Q: What does r2SCAN meta-GGA give for Y2Ni2Ag3 (Cmmm)?
A: The plasma energy ħω_p is 3.75 eV, the rms band velocity at the Fermi level is 4.53 ×10⁵ m/s, the interconnect figure of merit ρλ is 17.1 ×10⁻¹⁶ Ω m², the plasma frequency along the direction where it is lowest is 3.57 eV, the maximum plasma frequency is 3.86 eV and the resistivity scaling figure of merit ρλ for the best axis is 15.3 ×10⁻¹⁶ Ω m².

Q: What does r2SCAN meta-GGA give for MgCa12Sr3 (P4/mmm)?
A: The plasma energy ħω_p is 2.86 eV, the rms band velocity at the Fermi level is 3.21 ×10⁵ m/s, the interconnect figure of merit ρλ is 21.2 ×10⁻¹⁶ Ω m², the plasma frequency along the direction where it is lowest is 2.46 eV, the maximum plasma frequency is 3.04 eV and the resistivity scaling figure of merit ρλ for the best axis is 19.1 ×10⁻¹⁶ Ω m².